Calculated properties

beta-Si3N4 in P63/m, B on N's site, 2c (on the threefold axis) N site, neutral, B relaxed off the site, 1e20 defects/cm³, averaged over directions by PBEsol (partly with r2SCAN force constants) + T-matrix and Boltzmann transport (remark: the same calculation in r2SCAN missed its lab check; this method makes the pure crystal's conductivity far too high) → increase in thermal resistivity at 300 K 3.2 m K/kW